Simulation summary

Crystal	Case	Functional	Remark	Shortest bond from adsorbate F to surface Rh [Å]	F-H bond length within the adsorbate [Å]
HF on F-precovered Rh(111) (11.9 F/nm²)	surface cell area 1.01 nm²	rev-vdW-DF2	an adsorbed state may be short-lived	2.11	1.05